Q: What does rVV10 give for Rn (P63/mmc)?
A: The shear modulus (Hill average) is 3.28 GPa, the Young's modulus (Hill average) is 8.48 GPa, the energy relative to the fcc structure is -0.05 meV/atom and the Poisson's ratio (Hill average) is 0.291.

Q: What does DFT-r2SCAN give for Au4AgCuAl2 (R-3m)?
A: The volume is 15.9 Å³ per atom.